Calculated properties

NiPd4Al5 (space group P4/mmm, #123); r2SCAN meta-GGA; mean Bader charge on nickel atoms: -1.71 e; mean Bader charge on palladium atoms: -1.82 e; mean Bader charge on aluminum atoms: 1.80 e
Mg2GeI6 (space group P-31m, #162); r2SCAN+rVV10 shifted to the HSE06 gap; n_∞: 2.30; ion-clamped dielectric constant: 5.30; refractive index at 589 nm: 2.44; birefringence in the long-wavelength limit: 0.071; birefringence at a wavelength of 589 nm: 0.092; Abbe no.: 12